First-principles data

| formula | symmetry | functional | states at the Fermi level per eV per atom of its element (Y 4d) | states at the Fermi level per eV per atom of its element (Ir 5d) | states at the Fermi level per eV per atom of its element (B 2p) |
|---|---|---|---|---|---|
| orthorhombic YIrB<sub>4</sub> | #55 | r2SCAN | 0.22 | 0.37 | 0.11 |